Computed values

Formula; Symmetry; Method; K0 [GPa]; experiment
CdZnSb₄; P4₁, no. 76; r2SCAN+rVV10; 43; -
Be₆SnTe₈; P4̄2m, no. 111; r2SCAN+rVV10; 51; -
CaTaN₂; R3̄m, no. 166; r²SCAN; 214; -
La₈Ti₂Nb₂W₁₂O₅₁; P3̄, no. 147; r²SCAN; 204; -
Mg₂MnNb₂O₈; C2/c, no. 15; r2SCAN+U; 143; -
Ta₂Nb₂V₇Ge; P3̄m1, no. 164; r²SCAN; 199; -
Cs4Te2Se3S; Pm; r2SCAN+rVV10; 17; -
ScBr₃; R3̄c, no. 167; GGA-PBEsol; 23; -
Sm2Gd2Cu2TiO10; P21/c; r2SCAN+U; 158; -
rock-salt InSb; Fm-3m; r2SCAN+rVV10; 59; InSb (zincblende, F-43m): bulk modulus 47 GPa
ThFeCoSi₂; I4̄m2, no. 119; GGA-PBEsol; 172; -
LaAl₂Si₂; P3̄m1, no. 164; GGA-PBEsol; 79; -
SnSb₂Te; R3m, no. 160; r2SCAN+rVV10; 33; -
K₄CdBi₂; R3̄m, no. 166; r²SCAN; 12; -
TiAuIn; F4̄3m, no. 216; r²SCAN; 118; -
ScTaB₄; Immm, no. 71; r²SCAN; 260; -